First-principles data

| formula | system | functional | remark | result |
|---|---|---|---|---|
| hydroxylated rutile SnO2(110) (4.7 terminal OH nm⁻², 4.7 bridging OH nm⁻²) | reaction O-H* + WF6 → O-WF5* + HF (first ligand exchange), 1.29 nm² supercell | r2SCAN+rVV10 | this method missed its lab check on barriers; sensitive to the slab's thickness | reaction barrier starting from an intermediate, E_act 0.82 eV; ΔE_TS with reactants at infinite separation as reference -0.44 eV; reverse barrier from an intermediate 0.72 eV; overall kinetic barrier for reaction and desorption (largest cumulative climb between any state and a later one) 1.19 eV |
| amorphous InGaZnO4 with 6.9 OH per nm² | reaction O-WCl4* + H2O → O-WCl3(OH)* + HCl (co-reactant's ligand exchange; following O-H* + WCl5 → O-WCl4* + HCl; the grafted W is bonded to one O and one OH of the surface), 1.16 nm² cell | HSE06-D3(BJ)//r2SCAN+rVV10 | r2SCAN+rVV10 missed its lab check on barriers; a higher saddle may lie on the way; a lower path may exist; its electronic state is in doubt; one patch of a glass that a learned potential made; the barrier may be largely the molecule's release from another site; the reference surface relaxed to a lower form; the starting fragment isn't quite the equation's | energy barrier measured from the adsorbed state 1.36 eV; ΔE_TS with reactants at infinite separation as reference 0.39 eV; reverse barrier from an intermediate 0.09 eV |
| bare diamond(100), with symmetric dimers (2×1) | etch step F2(g) → 2 F (each on 1 C) (F2 breaking its F-F bond), 1.01 nm² cell | r2SCAN+rVV10 | not checked against measurements; no saddle was found; r2SCAN+rVV10's magnetism here may be an artefact | forward barrier from the starting geometry of the path 0.00 eV |
| α-cristobalite SiO2(101) with 4.9 single silanols per nm² | reaction O-SiMe3* + Ta(NMe2)5 → O-Ta(NMe2)4* + SiMe3(NMe2) (inhibitor's displacement; following O-H* + SiMe3(NMe2) → O-SiMe3* + HNMe2; the grafted Si is bonded to one O of the surface), 1.63 nm² cell | HSE06-D3(BJ)//r2SCAN+rVV10 | not checked against measurements; a lower path may exist; the saddle covers only part of the step | energy barrier measured from the adsorbed state 3.02 eV; ΔE_TS with reactants at infinite separation as reference 1.96 eV; reverse activation barrier measured from the adsorbed final state 2.75 eV; overall kinetic barrier for reaction and desorption (largest cumulative climb between any state and a later one) 3.02 eV |
| clean In0.5Ga0.5As(110) surface | etch step *InF + HF(g) → *InF-F + H (on 1 As) (HF splitting its H-F bond; once the site has reacted with 1 HF), cell area 1.46 nm² | rev-vdW-DF2//r2SCAN+rVV10 | not checked against measurements; a higher saddle may lie on the way; the alloy is an ordered stand-in; the saddle covers only a later part of the step | activation energy E_a with respect to the adsorbed reactant state 0.96 eV; saddle-point energy relative to the separated-reactant asymptote -0.16 eV |
| monoclinic ZrO2(-111), bare | reaction SiH(NMe2)3 → SiH(NMe2)2* + NMe2* (dissociative adsorption), cell area 1.33 nm² | r2SCAN+rVV10 | this method missed its lab check on barriers; no saddle was found; the barrier from the intact adsorbed state is unknown | forward activation energy E_a (from the initial state) 0.00 eV |
| otherwise clean AlN(10-10) | reaction C2H5* + H* → C2H6(g) (recombinative desorption) at two top atoms that face each other across a trough (Al-C2H5 and N-H), 1.23 nm² cell | r2SCAN+rVV10 | this method missed its lab check on barriers; the saddle covers only part of the step | forward activation energy E_a (from the initial state) 1.16 eV; overall kinetic barrier (largest E_later − E_earlier over all pairs of states, counting desorption) 1.21 eV |
| H-terminated Si(111) | reaction GeCl4(g) + H* → GeCl3* + HCl(g) (exchange with a surface group; the two bonds swap partners) at a surface Si atom, 1.15 nm² supercell | r2SCAN+rVV10 | not checked against measurements | energy barrier measured from the adsorbed state 2.22 eV; ΔE_TS with reactants at infinite separation as reference 1.95 eV; reverse activation barrier measured from the adsorbed final state 2.31 eV; overall kinetic barrier for reaction and desorption (largest cumulative climb between any state and a later one) 2.22 eV |
| otherwise unpassivated GaAs(110) surface | reaction C2H5* + H* → C2H6(g) (recombinative desorption) at two bonded surface atoms (Ga-C2H5 and As-H), 1.35 nm² supercell | RPBE//r2SCAN+rVV10 | r2SCAN+rVV10 missed its lab check on barriers; a higher saddle may lie on the way | reaction barrier 1.44 eV; reverse activation barrier measured from the adsorbed final state 2.02 eV |
| H-terminated Ge(111) (one H per surface Ge atom) | etch step (*Ge)SiH2Cl + HF(g) + H2O(g) → *GeH + H2O(g) + SiH2ClF(g) (HF breaking the last Si-Ge back bond, with H2O as the proton's relay), cell area 1.25 nm² | rev-vdW-DF2//r2SCAN+rVV10 | r2SCAN+rVV10 missed its lab check on barriers | activation energy E_a with respect to the adsorbed reactant state 0.81 eV; saddle-point energy relative to the separated-reactant asymptote 0.06 eV; E(TS) − E(adsorbed products) 1.29 eV |
| unmodified β-Mo2N(001) surface | etch step CF4(g) → CF3 (on 3 Mo) + F (on 1 Mo) (CF4 breaking its C-F bond), 1.44 nm² supercell | r2SCAN+rVV10 | not checked against measurements; its electronic state is in doubt; r2SCAN+rVV10's magnetism here may be an artefact; the surface is metastable, as it has a lower form | energy barrier from the adsorbed state 0.99 eV; saddle-point energy relative to the separated reactants 0.69 eV; activation energy of the reverse reaction 3.39 eV; overall barrier height, max(E_j − E_i) for state j after state i 0.99 eV |
| (100)-oriented Si0.5Ge0.5 with a 2×1 surface whose dimer atoms each carry one Cl | etch step (*Ge)(*Si)(*SiCl)GeCl + H(g) → (*Si)(*SiCl)GeHCl + *Ge• (H• breaking the Ge-Ge back bond), at a site with one Ge that starts bonded to Cl at 2.16, Si at 2.40, Si at 2.47 and Ge at 2.44 Å, whose 2.44 Å bond breaks, 1.22 nm² cell | r2SCAN+rVV10 | this method missed its lab check on barriers; for an etchant aimed at that atom, though a free one may go elsewhere; no saddle was found; one random arrangement of the alloy; semilocal DFT tends to lower or remove radicals' barriers | forward barrier from the starting geometry of the path 0.00 eV |
| hydroxyl-covered β-Ga2O3(010) surface bearing 5.8 terminal and 5.8 bridging OH groups nm⁻² | reaction O-Sn(iPr)(NMe2)2* + H2O → O-Sn(iPr)(NMe2)(OH)* + HNMe2 (co-reactant's ligand exchange; following O-H* + Sn(iPr)(NMe2)3 → O-Sn(iPr)(NMe2)2* + HNMe2; the grafted Sn is bonded to one O and two OH of the surface), 1.37 nm² supercell | RPBE//r2SCAN+rVV10 | r2SCAN+rVV10 missed its lab check on barriers; a barrierless path may exist; a higher saddle may lie on the way; the barrier may be largely the molecule's release from another site; the reference surface relaxed to a lower form | energy barrier measured from the adsorbed state 0.06 eV; ΔE_TS with reactants at infinite separation as reference -0.14 eV; reverse activation barrier measured from the adsorbed final state 0.35 eV |
| hydroxylated bixbyite In2O3(111), with 3.4 bridging OH per nm² | reaction O-H* + GaCl3 → O-GaCl2* + HCl (first ligand exchange), 1.78 nm² cell | r2SCAN+rVV10 | this method missed its lab check on barriers; other bonds change too; the saddle covers only part of the step | energy barrier measured from the adsorbed state 1.49 eV; ΔE_TS with reactants at infinite separation as reference -1.24 eV; reverse barrier from an intermediate 1.52 eV; overall kinetic barrier for reaction and desorption (largest cumulative climb between any state and a later one) 1.64 eV |
| hydroxylated hexagonal La2O3(0001), with 10.0 OH per nm² | etch step *La + *OH + HF(g) → *La-F + H2O(g) (HF turning OH into H2O), cell area 1.20 nm² | rev-vdW-DF2//r2SCAN+rVV10 | not checked against measurements; a higher saddle may lie on the way; the saddle covers only a later part of the step; the surface has many forms, and lower ones may exist; the surface is metastable, as it has a lower form | forward barrier from the starting geometry of the path 0.47 eV; saddle-point energy relative to the separated-reactant asymptote -1.17 eV |
| 4H-SiC(0001) covered with H | reaction SiH4(g) + H* → SiH3* + H2(g) (exchange with a surface group; the molecule's Si atom gives one of its own H atoms to the leaving group, and takes the surface's) at a surface Si atom, 0.98 nm² supercell | r2SCAN+rVV10 | not checked against measurements | energy barrier measured from the adsorbed state 2.37 eV; ΔE_TS with reactants at infinite separation as reference 2.24 eV; overall kinetic barrier for reaction and desorption (largest cumulative climb between any state and a later one) 2.37 eV |
| I-covered Ru(0001) (4.0 I atoms per nm² on the terrace) | etch step *RuI + *I → RuI2(g) (the Ru is an adatom, and takes I from the terrace), 1.01 nm² supercell | RPBE//r2SCAN+rVV10 | not checked against measurements; its electronic state is in doubt | activation energy E_a 0.23 eV; reverse reaction barrier with the products still adsorbed 0.06 eV |
| β-Si3N4(0001) slab with 6.0 NH2 and 6.0 NH surface sites per nm² | reaction Al-N-H* + TiCl4 → Al-N-TiCl3* + HCl (next cycle's ligand exchange; following N-H* + AlMe3 → N-AlMe2* + CH4 and then N-AlMe2* + NH3 → N-AlMe(NH2)* + CH4 and then N-AlMe(NH2)* + NH3 → N-Al(NH2)2* + CH4; the grafted Al is bonded to one N and two NH2 of the surface), cell area 1.50 nm² | HSE06-D3(BJ)//r2SCAN+rVV10 | r2SCAN+rVV10 missed its lab check on barriers | reaction barrier with respect to the adsorbed initial state 1.09 eV; saddle-point energy relative to the reactant asymptote -1.20 eV; E(TS) − E(adsorbed products) 0.25 eV; overall kinetic barrier (largest E_later − E_earlier over all pairs of states, counting desorption) 1.16 eV |
| Ti(0001) with 3.4 F per nm² on its terrace | etch step *TiF + *F → TiF2(g) (the Ti is an adatom, and takes F from the terrace), 1.19 nm² cell | r2SCAN+rVV10 | not checked against measurements; r2SCAN+rVV10's magnetism here may be an artefact | activation energy E_a 0.64 eV; reverse reaction barrier with the products still adsorbed 0.40 eV |
| WSe2 (monolayer) | etch step O3(g) → O (on 1 Se) + O2 (near the surface, with no covalent bond to it) (O3 breaking its O-O bond), 1.51 nm² supercell | RPBE//r2SCAN+rVV10 | not checked against measurements; a spin crossing wasn't calculated | energy barrier from the adsorbed state 0.72 eV; saddle-point energy relative to the separated reactants 0.76 eV; overall barrier height, max(E_j − E_i) for state j after state i 0.76 eV |
| (2×1) phase of Cl-covered Ge(001) | reaction Ge2H6(g) + Cl* → GeH3* + GeH3Cl(g) (exchange with a surface group; the two bonds swap partners) at a surface Sn atom next to Ge, 2.56 nm² supercell | HSE06-D3(BJ)//r2SCAN+rVV10 | not checked against measurements; other bonds change too | energy barrier measured from the adsorbed state 1.71 eV; ΔE_TS with reactants at infinite separation as reference 1.29 eV; reverse activation barrier measured from the adsorbed final state 1.92 eV; overall kinetic barrier for reaction and desorption (largest cumulative climb between any state and a later one) 1.71 eV |
| Ta(110) with 0.8 Cl per nm² on its terrace | etch step *Ta + *Cl → TaCl(g) (the Ta is an adatom, and takes Cl from the terrace), 1.23 nm² cell | r2SCAN+rVV10 | not checked against measurements; a higher saddle may lie on the way | activation energy E_a 0.82 eV; reverse reaction barrier with the products still adsorbed 0.21 eV |
| fluorinated wz-ZnO(10-10), 11.9 F/nm² | etch step HF(g) → F (on 3 Zn) + H (on 1 O), with the surface's O-Zn parted (HF splitting its H-F bond, starting over Zn and O), cell area 1.34 nm² | r2SCAN+rVV10 | not checked against measurements; a higher saddle may lie on the way; a lower path may exist; the saddle covers only a later part of the step; the surface is metastable, as it has a lower form | forward barrier from the starting geometry of the path 0.03 eV; saddle-point energy relative to the separated-reactant asymptote -0.88 eV; E_a,overall (largest value of later-state energy minus earlier-state energy) 0.03 eV |
| otherwise bare InP(111)A-(2 × 2) surface | reaction AsH3(g) + Cl* → AsH2* + HCl(g) (exchange with a surface group; the molecule's H atom bonds to the surface group's Cl atom, and the rest of the molecule stays on the surface) at a surface In atom, next to an H-covered P atom, in-plane cell area 1.80 nm² | ωB97M-V//r2SCAN+rVV10 | not checked against measurements; the barrier may be largely the molecule's release from another site; the saddle may be that of another motion | energy barrier measured from the adsorbed state 1.17 eV; ΔE_TS with reactants at infinite separation as reference 0.60 eV; reverse activation barrier measured from the adsorbed final state 0.09 eV; overall kinetic barrier for reaction and desorption (largest cumulative climb between any state and a later one) 1.56 eV |
| clean TiN(100) | reaction MeOH → OMe* + H* (dissociative adsorption), 1.16 nm² supercell | r2SCAN+rVV10 | this method missed its lab check on barriers; its electronic state is in doubt | energy barrier measured from the adsorbed state 0.37 eV; ΔE_TS with reactants at infinite separation as reference -0.47 eV; activation energy of the reverse reaction 0.33 eV |
| monoclinic HfO2(-111), bare | reaction SiH3* → SiH2* + H* (further dissociation; following SiH3(NiPr2) → SiH3* + NiPr2*; the grafted Si is bonded to one O of the surface), cell area 1.31 nm² | HSE06-D3(BJ)//r2SCAN+rVV10 | not checked against measurements | energy barrier 0.74 eV; activation barrier for the reverse reaction 0.10 eV |
| adsorbate-free Ir(111) | reaction OMe* → H2C=O* + H* (ligand's decomposition on a metal; following MeOH → OMe* + H), 1.02 nm² supercell | RPBE//r2SCAN+rVV10 | - | reaction barrier 0.28 eV; activation energy of the reverse reaction 0.26 eV |
| adsorbate-free Pt(111) | reaction OH* → O* + H* (ligand's decomposition on a metal; following H2O → OH* + H), 1.07 nm² supercell | r2SCAN+rVV10 | not checked against measurements; its electronic state is in doubt | reaction barrier 1.07 eV; activation energy of the reverse reaction 0.85 eV |
| hydrogen-covered GaN(000-1) | reaction InCH3(g) + H* → InH(CH3)* (insertion in a surface bond) at a surface N atom, fractional H surface coverage 0.75, slab supercell with 1.05 nm² surface area per side | rev-vdW-DF2//r2SCAN+rVV10 | not checked against measurements | energy barrier measured from the adsorbed state 1.51 eV; ΔE_TS with reactants at infinite separation as reference 0.44 eV; activation energy of the reverse reaction 1.08 eV |
| otherwise clean InAs(110) | reaction CH3* + H* → CH4(g) (recombinative desorption) at two top atoms that face each other across a trough (In-CH3 and As-H), 1.57 nm² cell | RPBE//r2SCAN+rVV10 | r2SCAN+rVV10 missed its lab check on barriers | reaction barrier 1.01 eV; reverse activation barrier measured from the adsorbed final state 2.09 eV |
| hydroxylated (001) surface of anatase TiO2, bearing 4.7 terminal OH groups per square nanometre | reaction O-H* + ZrCl4 → O-ZrCl3* + HCl (first ligand exchange), 1.28 nm² supercell | HSE06-D3(BJ)//r2SCAN+rVV10 | r2SCAN+rVV10 missed its lab check on barriers | energy barrier measured from the adsorbed state 0.76 eV; ΔE_TS with reactants at infinite separation as reference -0.78 eV; overall kinetic barrier for reaction and desorption (largest cumulative climb between any state and a later one) 1.19 eV |